Calculated properties

* thermal ALD of Rh on Rh(111) from Rh(cod)Cp, then H2O, doses: 10 Pa for 2 s then 100 Pa for 10 s, with 5 s purges, cod: 1,5-cyclooctadiene: a mean-field microkinetic model on r²SCAN+rVV10//rev-vdW-DF2 (worse than guessing on published processes) (remark: this model missed its lab check; the model has no sink for the precursor's carbon, so any that stays limits growth; the slab's lower magnetic state isn't used; no growth of Rh, with solid C favoured; that may be false, as this functional puts deposition too far uphill) net GPC (Rh, 100 °C) 0.00 atoms/nm², net GPC (Rh, 200 °C) 0.00 atoms/nm², net GPC (Rh, 300 °C) 0.00 atoms/nm²
* RhSi thermal ALD with sequential RhH(PF3)4 and SiH3Cl pulses on Si-terminated RhSi(011) (MnP-type cell with b < a < c), doses: 10 Pa for 2 s then 100 Pa for 10 s, with 5 s purges: a mean-field microkinetic model on r²SCAN+rVV10//rev-vdW-DF2 (worse than guessing on published processes) (remark: this model missed its lab check; growth from the precursor alone may be false; self-limited growth, with solid SiP favoured; not yet steady) net GPC (Rh, 400 °C) 0.16 atoms/nm², net GPC (Si, 400 °C) 0.22 atoms/nm²